Simulation summary

1. Si(100)-(2×1) surface with every surface dimer terminated by one H per atom, etch step (*Si)SiF3 → *SiF + SiF2(g) (SiF2 leaving; once the site has reacted with 2 HF), simulation cell with a 1.18 nm² cross-section parallel to the surface: ωB97M-V//r2SCAN+rVV10 with a CCSD(T) cluster correction (remark: not checked against measurements) reaction energy with the adsorbed products as the final state 1.76 eV